Calculated properties

ordered Ti2Se0.5S0.5 (P-6m2); DFT (r2SCAN); density: 4.990 g/cm³; mean distance to the nearest neighbour: 2.532 Å; lattice constant a: 3.241 Å; lattice constant c: 11.07 Å; mean distance from the Ti site to its first shell of neighbours: 2.875 Å
CrFe2Pd2 (I4/mmm), at 3 GPa; PBEsol+SOC (remark: doubtful: the result may owe much to the strain of another method's geometry); density of states within about 0.2 eV of the Fermi level: 1.049 states/eV per atom; largest spin moment on one atom: 2.496 μB
Mg6Ti2NbPb3 (C2/m); hybrid DFT (HSE06); density of states within about 0.4 eV of the Fermi level: 0.443 states/eV per atom; energy of mixing from Mg2TiPb and Mg2NbPb in the P4/mmm structure: -0.915 meV/atom
MgZrNi2 (Fm-3m), [001], [110] shear strain component = +0.75%; EV93; computed band gap: 0.00 eV
Au6Bi3Te2Se (Cm), keeping the Au6Sb3Te2Se lattice; DFT (r2SCAN) (remark: without LO-TO splitting); highest zone-center phonon frequency: 150 cm-1
Ba2CrTeO6 (Fm-3m); DFT (r2SCAN) (remark: doubtful: two programs disagree under PBEsol); mean distance to the nearest neighbour: 2.199 Å; mean distance from the Cr site to its 4 nearest neighbours: 2.056 Å
GaNbO4 (gallium niobate) (F-43m); DD-RSH-CAM; computed smallest direct gap: 9.342 eV
Na2CdSiSe2Te2 (C2); SevenNet-0+D3(BJ) (machine-learned potential); volume: 27.0 Å³/atom